First-principles data

r2SCAN run on Y₄AlSi₃ (I4/mcm) finished: mass density = 4.34 g/cc, energy above the convex hull of competing phases = 91 meV atom⁻¹, atomisation energy per atom = 4.99 eV per atom, Fermi-level density of states = 0.41 per eV per atom
r2SCAN run on Sc₂₃SnSe₂₄S₂₄ (P-1) finished: mass density = 4.07 g/cc, energy above the convex hull of competing phases = 81 meV atom⁻¹, atomisation energy per atom = 4.80 eV per atom
r2SCAN run on Mn₃Nb₈O₁₆ (P-1) finished: mass density = 5.69 g/cc, energy above the convex hull of competing phases = 58 meV atom⁻¹, atomisation energy per atom = 6.41 eV per atom
r2SCAN run on AcPtSn (P-62m) finished: mass density = 11.62 g/cc, energy above the convex hull of competing phases = -31 meV atom⁻¹, atomisation energy per atom = 5.24 eV per atom, Fermi-level density of states = 0.28 per eV per atom